At the r²SCAN on HSE06 geometries level, a Li–Hf defect pair (Li_{Ga}–Hf_{Ga}) in beta-gallium sesquioxide (charge 0, spin 1/2, on the Ga site with 6 O at a mean 2.00 Å and the Ga site with 6 O at a mean 2.00 Å, about C1 symmetry, nucleus: Ga with 4 O at 1.80 to 1.88 Å, 3.3 Å from the atom with the most spin) (remark: the isotropic part lacks core polarization; in a test radical the isotropic part was over 25% off the all-electron value) shows a gallium-69 contact hyperfine constant of -14.3 MHz and a ⁶⁹Ga anisotropic hyperfine parameter b (A∥ = a + 2b) of 0.54 MHz.